Relaxed structures from a DFT study of these cases:
- MoCl5 adsorbed on a full inhibitor layer of 1-octanethiol (bound by OctSH → C8H17S* + ½ H2; 6.1 per nm²) on bare W(110)
- the reaction [C8H17S]* + MoCl5 → Cl* + [C8H17S]MoCl4 at a full inhibitor layer of 1-octanethiol (bound by OctSH → C8H17S* + ½ H2; 6.1 per nm²) on bare W(110)
- the reaction MoCl5 → MoCl4* + Cl* at a full inhibitor layer of 1-octanethiol (bound by OctSH → C8H17S* + ½ H2; 6.1 per nm²) on bare W(110)
- MoCl5 adsorbed on a full inhibitor layer of 1-octanethiol (bound by OctSH → C8H17S* + ½ H2; 6.1 per nm²), less one molecule per cell, on bare W(110)
- the reaction MoCl5 → MoCl5* (between the inhibitors) at a full inhibitor layer of 1-octanethiol (bound by OctSH → C8H17S* + ½ H2; 6.1 per nm²), less one molecule per cell, on bare W(110)
- the reaction [C8H17S]* + MoCl5 → Cl* + [C8H17S]MoCl4* at a full inhibitor layer of 1-octanethiol (bound by OctSH → C8H17S* + ½ H2; 6.1 per nm²), less one molecule per cell, on bare W(110)

They can include metastable forms and reference structures, such as a clean host or a free molecule. Learned potentials proposed many of the starting structures, and made any amorphous part.

A slab (C72Cl5H153MoS9W84, net moment 1.6 μB), relaxed in r2SCAN+rVV10 with the first 42 atoms held:
324
Lattice="12.9382 0 0 -5.9863 11.47 0 0 0 37.5" pbc="T T F"
W 3.862 0.273 6
W 11.586 0.819 6
W 6.373 1.365 6
W 1.159 1.912 6
W 8.883 2.458 6
W 3.669 3.004 6
W -1.545 3.55 6
W 6.179 4.096 6
W 0.965 4.643 6
W 8.69 5.189 6
W 3.476 5.735 6
W -1.738 6.281 6
W 5.986 6.827 6
W 0.772 7.374 6
W 8.497 7.92 6
W 3.283 8.466 6
W -1.931 9.012 6
W 5.793 9.558 6
W 0.579 10.104 6
W -4.635 10.651 6
W 3.09 11.197 6
W 0 0 8.235
W 7.724 0.546 8.235
W 2.51 1.092 8.235
W 10.235 1.639 8.235
W 5.021 2.185 8.235
W -0.193 2.731 8.235
W 7.531 3.277 8.235
W 2.317 3.823 8.235
W 10.042 4.37 8.235
W 4.828 4.916 8.235
W -0.386 5.462 8.235
W 7.338 6.008 8.235
W 2.124 6.554 8.235
W -3.09 7.101 8.235
W 4.635 7.647 8.235
W -0.579 8.193 8.235
W 7.145 8.739 8.235
W 1.931 9.285 8.235
W -3.283 9.832 8.235
W 4.441 10.378 8.235
W -0.772 10.924 8.235
W 11.572 0.825 10.439
W 0.969 4.634 10.437
W -1.763 6.291 10.446
W -4.636 10.636 10.435
W 3.084 11.198 10.449
W 3.884 0.263 10.482
W 6.386 1.366 10.527
W 1.162 1.931 10.463
W 8.871 2.456 10.482
W 3.702 2.995 10.451
W -1.525 3.567 10.458
W 6.177 4.089 10.478
W 8.69 5.189 10.482
W 3.471 5.731 10.469
W 5.991 6.847 10.479
W 0.76 7.359 10.479
W 8.494 7.936 10.467
W 3.288 8.465 10.496
W -1.934 9.006 10.483
W 5.803 9.548 10.468
W 0.588 10.13 10.49
W 0.027 0.055 12.606
W 2.494 1.042 12.555
W 10.265 1.686 12.563
W 2.396 3.805 12.649
W 7.327 6.037 12.606
W 2.071 6.461 12.641
W -0.54 8.271 12.607
W 1.921 9.235 12.648
W 4.458 10.398 12.632
W 4.997 2.23 12.716
W -0.182 2.786 12.669
W 10.027 4.348 12.654
W 4.867 4.979 12.661
W -0.49 5.48 12.706
W -3.108 7.116 12.73
W 4.552 7.584 12.737
W -3.28 9.843 12.699
W 7.761 0.503 12.784
W 7.535 3.329 12.797
W 7.232 8.82 12.804
W -0.767 10.925 12.841
S 9.652 0.281 14.418
S 0.909 4.527 14.413
S -1.385 6.91 14.437
Cl 3.203 2.277 14.492
S 5.805 3.693 14.508
S 2.785 7.798 14.466
Cl 5.449 9.017 14.451
S 8.038 7.259 14.568
Cl -0.498 1.349 14.7
S 6.42 0.358 14.784
S 8.911 4.157 14.763
Mo -4.674 11.123 14.83
S -2.411 10.491 14.876
H 10.224 2.403 15.72
H 1.768 10.076 15.829
H 6.943 5.549 15.871
H 8.505 2.158 16.02
H 0.331 2.885 16.012
C 9.313 2.892 16.042
H 3.011 6.015 16.005
H 0.056 9.797 16.032
H 5.078 2.068 16.126
C 0.417 3.958 16.137
H -2.091 5.374 16.074
C 7.121 6.599 16.092
C 2.637 7.032 16.145
H 6.177 7.144 16.067
H 4.174 10.221 16.147
C 0.827 10.562 16.082
C 5.627 3.001 16.237
H -0.579 4.376 16.243
C -1.845 6.429 16.178
H -1.432 8.787 16.247
H -2.779 6.958 16.31
H 1.561 7.002 16.325
H -3.211 8.769 16.299
C 3.972 11.285 16.25
C -2.32 9.388 16.364
H 6.654 2.757 16.51
Cl 7.316 9.811 16.682
H 2.978 11.409 16.65
H 11.983 0.312 16.912
Cl 1.704 1.17 16.863
H 4.016 4.231 16.96
H 4.442 7.763 17.086
C 10.953 0.422 17.227
H 2.201 3.583 17.233
C 4.988 3.865 17.296
C 1.293 4.175 17.346
H -0.023 6.056 17.272
C -0.892 6.701 17.327
H -0.51 7.724 17.311
C 3.36 7.772 17.256
H 3.057 8.822 17.255
H 10.772 1.479 17.402
C 9.478 3.54 17.417
H 9.058 4.546 17.392
H 8.787 6.244 17.39
C 7.863 6.816 17.391
H -3.114 11.017 17.429
C 0.836 11.265 17.431
H 5.927 0.414 17.514
H 7.639 0.521 17.492
H 5.601 4.741 17.503
H 1.583 5.21 17.508
H 8.135 7.865 17.473
H 10.55 3.666 17.61
C -2.35 10.269 17.594
H -1.424 10.827 17.671
H 0.183 2.641 18.375
H 5.12 10.087 18.381
H 3.937 2.377 18.466
H 7.766 2.857 18.55
H 5.993 6.626 18.483
H 1.75 9.64 18.525
C 4.792 11.12 18.538
H 9.134 1.764 18.624
H 5.675 2.28 18.583
C 8.861 2.823 18.616
C 4.841 2.992 18.558
C 0.518 3.664 18.567
H 3.364 6.106 18.617
C 7.06 6.42 18.632
C 3.02 7.147 18.608
H 0.009 9.702 18.65
C 0.906 10.328 18.629
H -0.38 4.272 18.7
H -2.005 5.45 18.689
C -1.622 6.472 18.651
H -2.503 7.115 18.679
H 1.928 7.105 18.707
H 7.142 5.339 18.785
H 3.727 11.072 18.802
H -3.621 9.092 18.865
C -2.684 9.652 18.942
H -1.914 8.955 19.284
H 12.617 0.244 19.494
C 11.541 0.25 19.714
H -3.602 11.461 19.671
H 11.254 1.303 19.834
H 2.156 2.975 19.766
C 1.339 3.7 19.847
H -0.345 7.74 19.847
C 3.578 7.865 19.831
H 4.673 7.889 19.793
H 7.258 8.203 19.816
H 3.259 8.913 19.827
H 6.332 0.481 19.915
C 9.32 3.463 19.921
H 10.419 3.462 19.943
C 4.861 3.754 19.875
H 5.79 4.327 19.938
H 4.051 4.489 19.902
H 9.023 4.52 19.935
H 0.079 6.046 19.913
C -0.775 6.731 19.889
C 7.536 7.143 19.888
H 8.631 7.123 19.925
C 1.031 11.096 19.937
H 8.022 0.059 20.008
H 1.81 4.686 19.951
C -2.841 10.742 20
H -1.903 11.309 20.075
H 5.661 9.947 20.935
H 5.526 2.063 21.026
C 5.259 10.966 21.007
H 3.803 2.331 21.11
H 0.143 2.386 21.063
C 4.767 2.852 21.1
C 0.517 3.415 21.097
H -0.37 4.061 21.1
H 3.477 6.164 21.145
H 5.903 6.472 21.136
H 2.016 7.125 21.109
C 3.112 7.198 21.122
H -2.458 7.255 21.107
H 1.302 9.327 21.142
H 4.17 10.845 21.098
H 9.112 1.717 21.156
H 7.709 2.769 21.176
C 8.808 2.771 21.174
H 7.351 5.5 21.249
H -2.018 5.568 21.202
C 6.998 6.537 21.176
C -1.597 6.579 21.162
H -0.316 9.998 21.2
C 0.747 10.272 21.184
H -4.223 9.763 21.326
C -3.205 10.171 21.363
H -2.549 9.317 21.58
H -0.085 0.241 22.245
C 11.758 0.159 22.278
H 2.254 0.555 22.342
H 11.378 1.189 22.326
H 6.643 0.549 22.432
H 2.15 2.959 22.424
H 10.42 3.426 22.438
C 1.294 3.642 22.387
C 4.968 3.61 22.407
H 5.966 4.066 22.408
H 1.722 4.654 22.375
C -0.831 6.856 22.447
C 7.42 7.292 22.428
H 8.51 7.414 22.428
H -0.404 7.866 22.41
C 3.546 7.907 22.396
H 4.639 7.991 22.418
H 7.008 8.31 22.399
H 3.171 8.938 22.39
C 9.321 3.414 22.455
H 4.259 4.446 22.456
H 9.012 4.468 22.486
H 0.021 6.169 22.524
C 1.105 11.018 22.462
C -3.088 11.153 22.519
H 2.19 11.185 22.489
H 3.925 0.071 22.558
H 5.755 9.862 23.501
H 4.261 10.762 23.53
C 5.351 10.88 23.537
H 5.486 1.891 23.584
C 0.457 3.467 23.647
H -0.424 4.117 23.585
H 1.969 7.113 23.618
H -2.556 7.412 23.587
H 9.185 1.664 23.689
H 3.8 2.324 23.668
H 0.074 2.442 23.686
C 4.808 2.749 23.651
H 7.753 2.666 23.718
C 8.848 2.707 23.717
H 7.417 5.592 23.734
H -2.148 5.717 23.707
H 3.441 6.169 23.653
H 5.904 6.462 23.709
C 6.991 6.602 23.716
C -1.71 6.722 23.684
C 3.062 7.198 23.655
H 1.093 9.295 23.741
H -0.418 10.177 23.72
C 0.671 10.306 23.735
H -4.488 10.178 23.824
C -3.444 10.512 23.855
H -2.845 9.602 23.98
C 11.763 0.085 24.832
H -0.09 0.201 24.881
H 11.321 1.081 24.92
C 5.069 3.507 24.945
C 1.231 3.779 24.921
H 1.616 4.802 24.902
C 3.48 7.894 24.943
H 6.628 0.569 25.046
H 2.178 0.876 24.954
H 2.091 3.115 25.034
C 9.341 3.372 24.995
H 10.434 3.414 25.019
H 6.095 3.882 24.984
H 4.401 4.368 25.037
C -0.978 6.994 24.99
C 7.411 7.354 24.971
H 8.499 7.454 25.022
H -0.585 8.014 25.015
H 4.568 7.955 25.022
H 6.991 8.363 24.987
H 3.091 8.914 24.982
C 1.086 11.041 25.003
H 2.171 11.168 25.046
C -3.224 11.427 25.05
H 3.814 0.245 25.133
H 8.975 4.4 25.073
H -0.134 6.312 25.116
H 5.465 10.975 25.704
H 4.912 2.872 25.821
H 0.608 3.671 25.811
H 3.11 7.363 25.823
H 9.008 2.832 25.884
H 7.079 6.841 25.876
H -1.636 6.869 25.852
H 0.778 10.5 25.9
H -3.516 10.945 25.985

A slab (C64ClH136S8W84), relaxed in r2SCAN+rVV10 with the first 42 atoms held:
293
Lattice="12.9382 0 0 -5.9863 11.47 0 0 0 37.5" pbc="T T F"
W 3.862 0.273 6
W 11.586 0.819 6
W 6.373 1.365 6
W 1.159 1.912 6
W 8.883 2.458 6
W 3.669 3.004 6
W -1.545 3.55 6
W 6.179 4.096 6
W 0.965 4.643 6
W 8.69 5.189 6
W 3.476 5.735 6
W -1.738 6.281 6
W 5.986 6.827 6
W 0.772 7.374 6
W 8.497 7.92 6
W 3.283 8.466 6
W -1.931 9.012 6
W 5.793 9.558 6
W 0.579 10.104 6
W -4.635 10.651 6
W 3.09 11.197 6
W 0 0 8.235
W 7.724 0.546 8.235
W 2.51 1.092 8.235
W 10.235 1.639 8.235
W 5.021 2.185 8.235
W -0.193 2.731 8.235
W 7.531 3.277 8.235
W 2.317 3.823 8.235
W 10.042 4.37 8.235
W 4.828 4.916 8.235
W -0.386 5.462 8.235
W 7.338 6.008 8.235
W 2.124 6.554 8.235
W -3.09 7.101 8.235
W 4.635 7.647 8.235
W -0.579 8.193 8.235
W 7.145 8.739 8.235
W 1.931 9.285 8.235
W -3.283 9.832 8.235
W 4.441 10.378 8.235
W -0.772 10.924 8.235
W 5.993 6.825 10.447
W 8.489 7.922 10.44
W 5.793 9.555 10.411
W 3.855 0.265 10.456
W 11.58 0.817 10.463
W 6.376 1.379 10.499
W 1.16 1.905 10.461
W 8.873 2.453 10.514
W 3.68 3.008 10.463
W -1.526 3.556 10.48
W 6.181 4.092 10.482
W 0.975 4.636 10.452
W 8.694 5.181 10.494
W 3.475 5.746 10.45
W -1.741 6.279 10.493
W 0.759 7.366 10.48
W 3.28 8.475 10.474
W -1.939 9.001 10.482
W 0.586 10.128 10.485
W -4.64 10.647 10.468
W 3.082 11.203 10.475
W 2.538 1.135 12.611
W 4.981 2.163 12.638
W -0.204 2.703 12.633
W 2.309 3.83 12.625
W 4.823 4.949 12.647
W 7.319 6.035 12.636
W 2.121 6.539 12.617
W 7.097 8.745 12.587
W -3.273 9.88 12.642
W 4.501 10.363 12.588
W -5.957 11.463 12.646
W 10.308 1.676 12.675
W 10.022 4.338 12.684
W -3.15 7.157 12.712
W 4.617 7.631 12.664
W -0.547 8.27 12.657
W 1.921 9.228 12.678
W -0.792 10.914 12.683
W 7.732 0.509 12.81
W 7.54 3.331 12.789
W -0.36 5.447 12.761
S 9.602 0.136 14.395
S -1.421 6.902 14.406
S 5.54 3.631 14.52
S 0.735 4.038 14.513
S 7.935 7.565 14.493
S 3.029 7.886 14.508
Cl -4.251 11.343 14.639
S 6.129 0.311 14.737
S 8.792 4.277 14.755
H -0.074 2.038 15.673
H 3.092 5.82 15.743
H 9.841 2.357 15.802
H 6.014 7.011 15.788
H -0.638 9.761 15.803
H 3.605 3.425 15.909
H 1.517 6.626 15.924
H 1.122 9.863 15.91
H 8.08 2.394 16.045
C 0.042 3.08 15.978
C 2.599 6.773 15.957
C 7.076 7.015 16.049
C 0.196 10.429 16.03
H 4.724 2.057 16.144
C 8.997 2.992 16.07
C 4.648 3.143 16.074
H -0.951 3.519 16.115
H -2.887 6.274 16.147
C -2.063 6.993 16.134
H 3.173 10.132 16.149
H 7.407 5.985 16.199
H -2.48 8.003 16.18
C 3.48 11.18 16.182
H 5.584 10.847 16.545
H 8.647 0.311 16.577
C 4.73 11.331 17.031
H 10.972 0.919 17.142
H 1.823 2.617 17.077
C 0.931 3.243 17.196
H 6.371 3.725 17.21
H 5.087 4.915 17.218
H -0.642 5.735 17.155
H -0.251 7.454 17.208
H 4.145 7.571 17.21
C 7.408 7.898 17.239
H 8.474 8.152 17.226
H 6.865 8.848 17.17
C 5.282 3.836 17.266
H 1.284 4.28 17.262
C -1.079 6.736 17.253
C 3.061 7.402 17.255
H 5.065 0.117 17.44
C 9.188 3.663 17.417
H 2.601 8.391 17.357
C 0.056 11.094 17.388
H 6.782 0.431 17.476
H 10.21 4.058 17.487
H 8.526 4.535 17.491
H 4.556 9.609 18.324
H -0.164 1.848 18.421
H 3.19 5.588 18.42
C 4.426 10.695 18.399
H 9.487 1.819 18.504
C 0.206 2.877 18.486
H 1.637 6.396 18.518
C 2.719 6.575 18.49
C 7.091 7.185 18.55
H 1.112 9.554 18.478
H 5.037 2.196 18.626
H 7.854 2.447 18.586
C 8.911 2.745 18.601
H 3.695 3.321 18.632
C 4.789 3.264 18.589
H -0.685 3.514 18.584
H -2.661 6.166 18.601
H 7.616 6.221 18.561
C -1.814 6.864 18.588
H 6.023 6.937 18.587
H -0.636 9.456 18.611
C 0.203 10.161 18.585
H 3.36 10.846 18.621
H -2.255 7.868 18.651
H 6.289 11.049 19.455
C 5.213 11.216 19.595
H 11.07 0.832 19.671
H 1.882 2.293 19.705
C 1.07 3.03 19.733
H 1.553 4.016 19.724
H 6.469 3.976 19.74
H 8.535 8.253 19.736
C 5.374 3.957 19.813
H 5.06 5.008 19.826
H -0.486 5.632 19.758
C -0.95 6.626 19.817
H -0.125 7.349 19.831
C 3.15 7.266 19.778
H 4.237 7.417 19.762
C 7.477 7.966 19.799
H 2.715 8.274 19.807
H 6.909 8.903 19.842
H 7.141 0.118 19.877
C 9.241 3.409 19.929
C 0.268 10.939 19.893
H 5.39 0.144 19.953
H 10.317 3.628 19.962
H 8.737 4.384 19.981
H 4.948 9.483 20.853
H 3.644 10.643 20.945
C 4.74 10.56 20.889
H -0.237 1.905 21.016
C 0.281 2.869 21.025
H 3.193 5.51 21.025
H 7.821 6.231 21.018
C 2.765 6.52 21.047
H 1.098 9.317 21.044
H 9.301 1.584 21.07
H 5.323 2.244 21.108
C 8.858 2.585 21.148
H 3.864 3.21 21.146
C 4.958 3.28 21.112
H -0.507 3.634 21.061
H -2.555 5.997 21.106
H 1.677 6.384 21.075
C -1.749 6.743 21.109
H 6.19 6.851 21.107
C 7.241 7.163 21.07
H -2.248 7.721 21.131
C 0.302 10.068 21.14
H 7.772 2.431 21.162
H -0.637 9.504 21.215
H 6.434 11.074 22.126
H 11.097 0.748 22.211
C 5.338 11.146 22.161
H 1.889 2.176 22.279
C 1.132 2.971 22.285
H 1.685 3.919 22.28
H 6.546 4.065 22.343
H -0.398 5.614 22.349
C 3.218 7.236 22.313
H 4.311 7.346 22.297
H 8.644 8.196 22.338
H 2.822 8.259 22.312
H 10.393 3.355 22.441
C 5.452 3.981 22.369
H 5.077 5.011 22.381
C -0.916 6.581 22.372
H -0.128 7.345 22.388
C 7.589 7.895 22.358
H 7.009 8.824 22.419
C 0.519 10.867 22.418
H 1.493 11.372 22.367
H 5.757 0.198 22.478
C 9.301 3.236 22.451
H 8.89 4.253 22.502
H 5.06 9.395 23.378
H 3.727 10.52 23.436
C 4.823 10.464 23.423
H 7.917 6.128 23.533
H 9.276 1.442 23.628
H -0.262 1.939 23.551
H 5.41 2.243 23.628
C 0.31 2.873 23.564
C 5.023 3.269 23.646
H -0.433 3.68 23.572
H 3.205 5.513 23.596
H -2.53 5.92 23.625
H 1.712 6.422 23.61
C 2.802 6.532 23.598
C -1.745 6.684 23.646
H 6.277 6.723 23.585
C 7.324 7.048 23.596
H 1.152 9.183 23.591
H 7.799 2.371 23.721
C 8.89 2.465 23.697
H 3.931 3.176 23.652
H -2.265 7.65 23.651
C 0.45 10.021 23.682
H -0.546 9.571 23.758
H 6.478 11.025 24.708
C 5.385 11.059 24.707
H 11.077 0.635 24.821
C 1.151 2.941 24.83
H 1.876 2.123 24.864
H 1.711 3.879 24.881
C 5.487 3.97 24.915
H 6.575 4.066 24.935
H -0.406 5.579 24.95
C -0.923 6.542 24.92
C 3.257 7.264 24.854
H 4.347 7.361 24.881
C 7.621 7.763 24.905
H 2.842 8.275 24.894
C 0.758 10.81 24.947
H 1.766 11.233 24.909
C 9.386 3.118 24.98
H 10.478 3.179 24.99
H 5.069 4.977 24.984
H -0.163 7.325 24.988
H 8.667 8.078 24.954
H 7.002 8.658 25.011
H 6.046 0.172 25.07
H 9.004 4.139 25.073
H 5.033 10.516 25.587
H 0.533 2.873 25.728
H 5.183 3.423 25.81
H -1.551 6.608 25.811
H 2.947 6.739 25.76
H 7.425 7.12 25.766
H 0.692 10.185 25.84
H 9.072 2.563 25.866

A molecule (C8Cl4H17MoS, net moment 1 μB), relaxed in r2SCAN+rVV10:
31
C8Cl4H17MoS
C 2.799 -0.791 2.266
C 1.383 -0.276 2.484
C 0.981 0.782 1.464
C -0.45 1.271 1.647
C -0.889 2.33 0.634
C -0.734 1.915 -0.83
C -1.433 0.599 -1.155
C -1.262 0.234 -2.622
S -1.957 -1.409 -3.009
H 3.068 -1.553 3
H 3.527 0.019 2.344
H 2.901 -1.234 1.273
H 0.676 -1.111 2.424
H 1.285 0.135 3.494
H 1.109 0.359 0.462
H 1.67 1.633 1.526
H -0.563 1.684 2.655
H -1.129 0.412 1.603
H -0.31 3.245 0.796
H -1.935 2.591 0.823
H -1.126 2.71 -1.472
H 0.328 1.817 -1.078
H -1.012 -0.202 -0.545
H -2.498 0.661 -0.909
H -0.215 0.245 -2.919
H -1.822 0.911 -3.272
Mo -0.679 -3.113 -2.322
Cl -1.003 -3.647 -0.157
Cl 0.625 -3.997 -3.936
Cl 1.089 -1.73 -1.705
Cl -2.424 -4.49 -2.962

A slab (C64Cl5H136MoS8W84, net moment 1.5 μB), relaxed in r2SCAN+rVV10 with the first 42 atoms held:
298
Lattice="12.9382 0 0 -5.9863 11.47 0 0 0 37.5" pbc="T T F"
W 3.862 0.273 6
W 11.586 0.819 6
W 6.373 1.365 6
W 1.159 1.912 6
W 8.883 2.458 6
W 3.669 3.004 6
W -1.545 3.55 6
W 6.179 4.096 6
W 0.965 4.643 6
W 8.69 5.189 6
W 3.476 5.735 6
W -1.738 6.281 6
W 5.986 6.827 6
W 0.772 7.374 6
W 8.497 7.92 6
W 3.283 8.466 6
W -1.931 9.012 6
W 5.793 9.558 6
W 0.579 10.104 6
W -4.635 10.651 6
W 3.09 11.197 6
W 0 0 8.235
W 7.724 0.546 8.235
W 2.51 1.092 8.235
W 10.235 1.639 8.235
W 5.021 2.185 8.235
W -0.193 2.731 8.235
W 7.531 3.277 8.235
W 2.317 3.823 8.235
W 10.042 4.37 8.235
W 4.828 4.916 8.235
W -0.386 5.462 8.235
W 7.338 6.008 8.235
W 2.124 6.554 8.235
W -3.09 7.101 8.235
W 4.635 7.647 8.235
W -0.579 8.193 8.235
W 7.145 8.739 8.235
W 1.931 9.285 8.235
W -3.283 9.832 8.235
W 4.441 10.378 8.235
W -0.772 10.924 8.235
W 1.15 1.924 10.447
W 3.865 0.275 10.465
W 11.594 0.807 10.451
W 6.383 1.371 10.497
W 8.888 2.465 10.481
W 3.678 3 10.453
W -1.559 3.541 10.491
W 6.165 4.095 10.451
W 0.966 4.65 10.467
W 8.692 5.182 10.497
W 3.472 5.747 10.453
W -1.732 6.293 10.472
W 5.991 6.829 10.453
W 0.782 7.378 10.47
W 8.496 7.916 10.485
W 3.285 8.469 10.47
W -1.929 8.998 10.5
W 5.789 9.565 10.461
W 0.575 10.107 10.453
W -4.617 10.65 10.461
W 3.088 11.208 10.496
W 0.014 0.018 12.639
W 7.686 0.481 12.62
W 2.511 1.111 12.646
W -0.184 2.728 12.616
W 2.337 3.833 12.633
W 10.088 4.455 12.645
W 4.819 4.932 12.639
W 7.316 5.998 12.611
W 2.136 6.554 12.632
W 4.634 7.652 12.649
W 7.147 8.761 12.648
W -3.298 9.868 12.634
W 5.023 2.174 12.657
W -0.348 5.462 12.662
W -0.555 8.181 12.67
W 1.945 9.302 12.679
W 4.436 10.383 12.651
W -0.764 10.95 12.672
W 10.268 1.634 12.761
W 7.507 3.303 12.759
W -3.095 7.129 12.806
S 9.215 3.008 14.437
S 11.403 0.208 14.519
S 5.718 3.657 14.504
S 0.753 4.11 14.471
S 7.909 7.382 14.495
S 3.031 7.99 14.479
S -2.515 11.36 14.492
S -1.784 8.007 14.729
H 0.681 2.05 15.715
H -0.88 5.961 15.722
H 2.961 5.986 15.807
H 5.313 9.648 15.809
H 3.968 2.774 15.875
H 6.107 6.682 15.903
H 1.418 6.874 15.886
H -4.412 11.089 15.905
H -0.78 3.031 15.983
C 0.313 3.052 15.953
C -1.626 6.697 16.03
C 2.505 6.968 15.963
H -3.337 9.671 16.018
H 3.828 10.603 15.995
C 4.921 10.649 16.012
C -3.378 10.76 16.047
H 5.471 1.855 16.098
H 7.739 2.229 16.126
C 8.822 2.364 16.143
C 5.044 2.86 16.056
H 7.552 5.674 16.132
H -2.599 6.197 16.061
C 7.19 6.704 16.065
H 9.297 1.382 16.162
H 2.008 3.639 17.135
C 0.915 3.621 17.22
H 8.81 4.22 17.239
H 4.909 4.682 17.186
H 4.028 7.783 17.235
H 7.222 8.561 17.151
H 11.177 0.842 17.347
H 3.172 0.947 17.294
C 9.271 3.228 17.298
H 10.354 3.388 17.26
C 5.38 3.695 17.274
H 6.46 3.877 17.309
H 0.602 4.665 17.334
C 7.604 7.538 17.261
C 2.944 7.62 17.257
H 8.697 7.621 17.285
H 2.483 8.612 17.341
H -1.659 11.091 17.284
H 6.562 11.229 17.267
C -2.731 11.323 17.293
C 5.467 11.253 17.29
C -1.304 7.376 17.351
H -0.256 7.699 17.357
H -1.894 8.297 17.432
H 0.882 1.803 18.39
H 3.066 5.798 18.408
H -0.595 2.742 18.479
C 0.5 2.83 18.459
H -1.039 5.568 18.516
H 1.5 6.578 18.473
C 2.579 6.78 18.478
H 5.259 9.476 18.502
H 3.86 10.53 18.535
C 4.958 10.531 18.536
H 9.332 1.544 18.64
H 5.374 2.014 18.621
H 7.8 2.389 18.632
C 8.886 2.546 18.612
H 3.858 2.886 18.569
C 4.946 3.024 18.573
H 7.463 5.889 18.631
H -2.66 6.228 18.561
C -1.598 6.511 18.569
H 6.019 6.876 18.571
C 7.116 6.929 18.571
H -3.243 9.67 18.577
C -3.357 10.761 18.567
H -4.439 10.945 18.559
H 11.176 0.758 19.838
H 3.059 0.966 19.845
C 0.965 3.473 19.758
H 10.393 3.471 19.845
H 2.06 3.553 19.762
C 5.358 3.808 19.812
H 6.444 3.962 19.801
H 8.86 4.315 19.846
H 0.596 4.506 19.799
H 4.916 4.813 19.773
C 2.957 7.447 19.794
H 4.036 7.648 19.805
C 7.596 7.682 19.806
H 8.692 7.74 19.79
H 7.239 8.72 19.772
H 6.563 11.147 19.832
H -1.663 11.222 19.815
C 5.465 11.165 19.825
C -2.753 11.352 19.835
C 9.307 3.312 19.859
C -1.274 7.229 19.872
H -0.203 7.465 19.903
H -1.79 8.199 19.886
H 2.47 8.429 19.858
H 0.9 1.702 20.987
H -0.591 2.621 20.974
C 0.502 2.726 21.001
H 3.077 5.637 20.955
H 1.507 6.407 20.994
C 2.584 6.617 21.014
H 9.345 1.584 21.141
H 5.388 2.117 21.148
C 8.909 2.591 21.142
H 3.869 2.983 21.126
C 4.958 3.126 21.113
H -1.182 5.447 21.073
H 7.495 5.98 21.113
H -2.741 6.24 21.092
C -1.66 6.435 21.109
H 6.048 6.962 21.117
C 7.145 7.021 21.101
H 5.228 9.435 21.087
H -3.082 9.668 21.135
H 3.846 10.511 21.095
C 4.944 10.495 21.091
C -3.312 10.741 21.112
H -4.408 10.807 21.097
H 7.822 2.445 21.156
C 0.905 3.414 22.298
H 1.996 3.523 22.332
H 0.507 4.436 22.304
H 4.973 4.925 22.292
C 2.938 7.282 22.337
H 8.728 7.78 22.349
H 6.569 11.169 22.324
H 11.154 0.742 22.367
H 2.937 0.999 22.363
C 9.342 3.327 22.402
H 10.429 3.477 22.378
C 5.374 3.904 22.353
H 6.466 4.017 22.366
H 8.908 4.336 22.402
C -1.291 7.127 22.413
H -0.209 7.309 22.444
H 4.015 7.494 22.365
C 7.632 7.726 22.359
H 2.438 8.256 22.412
H 7.281 8.766 22.359
C 5.471 11.157 22.357
C -2.788 11.402 22.38
H -1.691 11.359 22.401
H -1.754 8.121 22.451
H 0.83 1.657 23.529
H -0.661 2.566 23.499
C 0.429 2.677 23.542
H 3.047 5.451 23.459
H 1.484 6.228 23.512
C 2.561 6.43 23.541
H 3.827 3.112 23.61
H -1.278 5.319 23.57
H 7.518 5.99 23.617
H -2.797 6.177 23.609
C -1.711 6.324 23.636
H 6.074 6.972 23.63
C 7.169 7.029 23.632
H 5.321 9.434 23.632
C 5.019 10.489 23.65
H -4.43 10.709 23.58
H 9.365 1.592 23.675
H 5.345 2.254 23.74
H 7.867 2.483 23.727
C 8.955 2.609 23.689
C 4.914 3.258 23.652
H -2.983 9.736 23.722
H 3.924 10.485 23.708
C -3.337 10.771 23.653
Cl 0.741 10.252 24.603
C 0.82 3.368 24.841
H 4.876 5.101 24.795
H 6.692 11.221 24.828
C 3.046 0.062 24.909
H 2.667 1.087 24.883
C 9.434 3.343 24.933
H 1.904 3.483 24.92
H 10.521 3.466 24.926
C 5.27 4.086 24.878
H 0.382 4.368 24.907
C -1.309 6.982 24.945
C 2.913 7.092 24.862
H 3.984 7.304 24.929
C 7.647 7.712 24.905
C 5.601 11.172 24.881
H 4.133 0.11 25
H 11.218 0.727 24.974
H 6.353 4.16 25.001
H 8.995 4.343 24.996
H -0.224 7.094 25.019
H 8.738 7.742 24.951
H -1.728 7.987 25.024
H 2.387 8.042 24.964
H 7.287 8.742 24.959
H 0.482 2.8 25.709
H 2.646 6.463 25.714
H 9.164 2.805 25.842
H 4.866 3.645 25.79
H -1.651 6.407 25.807
H 7.29 7.188 25.793
H 5.334 10.643 25.795
H -3.33 11.052 25.808
Cl 6.611 1.464 26.41
Cl 2.945 9.878 27.014
Mo 0.88 10.762 26.952
Cl -0.919 9.482 27.341
Cl 1.023 11.328 29.192
